HSE06 hybrid DFT predicts that Mg7ZnV8O16 [P-1] has a net magnetic moment μ of 0.00 μB/atom.